Simulation summary

According to DFT-HSE06, C on O's site with added H near the interface of amorphous Al2O3 on β-Ga2O3(-201) (3.4 Å into the β-Ga2O3 from interface 1) (remark: one site in one model; includes a wider rearrangement of the stack; this method missed its lab check) has a transition level above valence band of β-Ga2O3 (+3/+1) of 2.52 eV.